Calculated properties

formula; symmetry; system; theory; remark; result; measured
In4Sb3P; Cm; in the In4As3P lattice; PBEsol; without LO-TO splitting; highest optical phonon frequency at Γ 344 cm^-1; -
VSe; P63/mmc; uniaxial [0001] strain of +2%; r2SCAN; not the ground state; frequency of the lowest Γ-point optical mode (negative values denote imaginary frequencies) 147.5 cm^-1; -
InGa3PSb3; P3m1; -; PET-OMAD-S (machine-learned potential); without LO-TO splitting; highest optical phonon frequency at Γ 304 cm^-1; -
LuSb2O4Cl; P4/mmm; +2.4% (100) biaxial strain; PBEsol; -; theoretical direct gap Eg,dir 1.456 eV; -
MgSc3Mn2; P4/mmm; -; PBEsol; -; "S-wave velocity of the polycrystalline material 2.950 km s⁻¹; θD from elastic constants 372.5 K"; -
2H-WSe2; -; shear strain of +3% between the [11-20] and [0001] directions; r2SCAN+D3(BJ); -; "mean NN distance 2.527 Å; shortest Se–neighbor distance in the first coordination shell 2.527 Å; maximum first-shell bond length around selenium 2.530 Å"; -
ScZnGaGe; Pmmm; -; SCAN; -; "electronic density of states near the Fermi level (within about 0.2 eV) 0.390 states/eV per atom; average band velocity magnitude at EF 6.847 10⁵ m/s"; -
Ba2ScFeO6; Fm-3m; -; AM05; "not the ground state; doubtful: it includes the strain energy of another functional's geometry"; ΔHf -2.69 eV/atom; -
MnGe; P6/mmm; -; PBEsol; -; net magnetic moment μ 0.89 Bohr magnetons per atom; "MnGe (B20, P213): saturation moment per atom 0.95 μB (in a saturating field, 5 K, approximate; field-induced technical saturation above about 13 T, helimagnet, magnetization curves)"
HfSc3Pd2Au6; I4mm; -; PBEsol; -; volume 17.5 A^3/atom; -
Sr2BrClI2; Cm; -; LDA; doubtful: it includes the strain energy of another functional's geometry; mixing energy relative to SrBrI and SrClI in the C2/m structure 23.44 meV atom⁻¹; -
Fe2Pd; Fd-3m; -; HSE06; -; net magnetic moment μ 2.06 Bohr magnetons per atom; -
γ-KNO3; -; +1% (10-10) biaxial strain; GW (G0W0@PBEsol); -; theoretical direct gap Eg,dir 7.072 eV; -
CaGaAlS4; P4/nbm; -; vdW-DF3-opt1; -; electron band mass 0.35 mₑ; -
MgZn3Se4; Pm; -; r2SCAN+D3(BJ)-ATM; -; volume 23.3 A^3/atom; -
Zn2TiGeO6; R3; -; HSE06; -; "volumetric mass density 5.871 g/cc; mean NN distance 1.893 Å; lattice parameter a 5.043 Å; cell length c 13.38 Å; average nearest-neighbor distance around Ti (CN = 3) 1.882 Å; average nearest-neighbor distance around Ge (CN = 3) 1.852 Å"; -
Ag2CdI4; I-42m; -1.2% biaxial strain in the (100) plane; HISS; -; "theoretical direct gap Eg,dir 3.375 eV; elastic strain energy 0.510 meV atom⁻¹; mean biaxial stress (tension positive) -0.174 GPa"; -
Zr2SSeTe2; P3m1; uniaxial [11-20] strain of -0.8%; HSE06+D3(BJ); -; theoretical E_gap 0.00 eV; -
ScAlN2; C2/m; uniaxial [100] strain of -1%; PET-OMAD-S (machine-learned potential); -; volume 9.7 A^3/atom; -
L12 Pt3Fe; -; -; r2SCAN+rVV10; -; "electronic density of states near the Fermi level (within about 0.4 eV) 0.789 states/eV per atom; spin polarization P close to the Fermi level -31.23 %; maximum site-projected spin moment 3.573 μB"; ordered moment 3.3 μB (Cu3Au type, for Fe, 0 K, saturation moment)
AgCu; Amm2; -; r2SCAN; -; "volumetric mass density 8.613 g/cc; mean NN distance 2.507 Å; lattice parameter a 2.773 Å; lattice parameter b 10.64 Å; cell length c 6.720 Å; mean bond length between the Cu site and its 7 nearest neighbours 2.610 Å"; AgCu (amorphous): density 9.75 g/cm³ (metallic glass)
Ni2CuAl3; Cmmm; -; PBEsol; -; frequency of the lowest Γ-point optical mode (negative values denote imaginary frequencies) 79.29 cm^-1; -
Ga4AlP4Sb; Imm2; -; r2SCAN; -; "lattice parameter a 3.950 Å; lattice parameter b 19.80 Å; cell length c 5.583 Å; volumetric mass density 4.194 g/cc; mean NN distance 2.389 Å; average nearest-neighbor distance around P (CN = 4) 2.382 Å"; -
Mg2CdZnO4; Cm; +0.5% biaxial strain in the (001) plane; r2SCAN; -; volume 12.9 A^3/atom; -